Computed values

W$_2$MoGe$_2$Si$_4$ (space group C2/m) by PBEsol → volume 13.9 Å³/atom
AuCuSn2 (space group P-3m1) by PET-MAD-S 1.6 (machine-learned potential) → volume 20.7 Å³/atom